First-principles data

[r²SCAN] monoclinic B2 Ba2 Eu1 O6 (C2/m, #12): density = 5.61 g/cm³, energy above the convex hull of competing phases = -6 meV per atom, cohesion energy = 6.28 eV/atom, N(EF) = 0.07 per eV per atom
[r²SCAN] SrCeN2 (P4/mmm): density = 6.26 g/cm³, energy above the convex hull of competing phases = 247 meV per atom, cohesion energy = 4.99 eV/atom
[r2SCAN+rVV10] hexagonal Hf1 Sb5 Th3 (P6_3/mcm, #193): density = 10.13 g/cm³, energy above the convex hull of competing phases = 60 meV per atom, cohesion energy = 5.36 eV/atom, N(EF) = 0.87 per eV per atom
[r²SCAN] trigonal Cu3 Se2 Tl1 (P-3m1, #164): density = 6.08 g/cm³, cohesion energy = 3.34 eV/atom
[r2SCAN+rVV10] orthorhombic Bi1 Li1 O2 (Ibam, #72): density = 7.22 g/cm³, energy above the convex hull of competing phases = 12 meV per atom, cohesion energy = 4.09 eV/atom
[r²SCAN] monoclinic As2 F7 Rb1 (C2/m, #12): density = 3.59 g/cm³, energy above the convex hull of competing phases = 22 meV per atom, cohesion energy = 3.70 eV/atom
[r2SCAN+U] monoclinic B1 Co3 O5 (P2/m, #10): density = 5.36 g/cm³, energy above the convex hull of competing phases = 28 meV per atom
[PBE] orthorhombic C1 Cr1 Mn2 (Pnma, #62): density = 7.74 g/cm³, energy above the convex hull of competing phases = 7 meV per atom, cohesion energy = 5.03 eV/atom, N(EF) = 1.02 per eV per atom
[r²SCAN] tetragonal Nb2 Si2 Y1 (P4/mbm, #127): density = 6.22 g/cm³, energy above the convex hull of competing phases = 188 meV per atom, cohesion energy = 5.85 eV/atom, N(EF) = 0.46 per eV per atom
[PBE] orthorhombic Cu1 Ga1 Tb1 (Pnma, #62): density = 8.38 g/cm³, energy above the convex hull of competing phases = -29 meV per atom, N(EF) = 0.62 per eV per atom
[r²SCAN] PtGeS (R3): density = 9.69 g/cm³, cohesion energy = 4.84 eV/atom
[r²SCAN] tetragonal Cu1 Fe1 Li2 O4 (I-4m2, #119): density = 4.75 g/cm³, energy above the convex hull of competing phases = 37 meV per atom, cohesion energy = 4.46 eV/atom
[r2SCAN+D3] orthorhombic Se2 Te1 (P2_12_12, #18): density = 5.25 g/cm³, energy above the convex hull of competing phases = 15 meV per atom
[PBE] Mn2AlB2 MAB phase: density = 5.78 g/cm³, energy above the convex hull of competing phases = -62 meV per atom, cohesion energy = 5.21 eV/atom, N(EF) = 0.39 per eV per atom
[optB86b-vdW] 1T-RhTe2: density = 8.21 g/cm³, N(EF) = 0.568 per eV per atom; vs measured: density = 8.26 g/cm³ (X-ray density)
[r²SCAN] rhombohedral Ca3 Pa2 Si10 (R-3m, #166): density = 4.43 g/cm³, energy above the convex hull of competing phases = 75 meV per atom, cohesion energy = 4.77 eV/atom, N(EF) = 0.59 per eV per atom
[r²SCAN] hexagonal Ca1 Tl1 Zn1 (P-6m2, #187): density = 7.12 g/cm³, energy above the convex hull of competing phases = 21 meV per atom, cohesion energy = 2.25 eV/atom, N(EF) = 0.26 per eV per atom
[r2SCAN+U] Ba2CaUO6 (Fm-3m): density = 6.54 g/cm³, energy above the convex hull of competing phases = 27 meV per atom
[r²SCAN] Ag2MgO4 (P-1): density = 5.73 g/cm³, energy above the convex hull of competing phases = 161 meV per atom, cohesion energy = 3.47 eV/atom
[r2SCAN+rVV10] CsAlCl4 (Pnma): density = 2.69 g/cm³, energy above the convex hull of competing phases = -51 meV per atom, cohesion energy = 3.77 eV/atom
[r2SCAN+U] tetragonal Mn2 O4 V1 (I4_1/amd, #141): density = 4.72 g/cm³, energy above the convex hull of competing phases = 56 meV per atom
[r2SCAN+U] Cu2MnO3 (Cm): density = 5.60 g/cm³, energy above the convex hull of competing phases = 29 meV per atom
[r2SCAN+rVV10] cubic ordered Mg0.75Hg0.25Se (P-43m, #215): density = 4.58 g/cm³, energy above the convex hull of competing phases = 31 meV per atom, cohesion energy = 3.26 eV/atom
[r2SCAN+U] monoclinic Co2 H1 O5 P1 (Cc, #9): density = 4.03 g/cm³, energy above the convex hull of competing phases = 58 meV per atom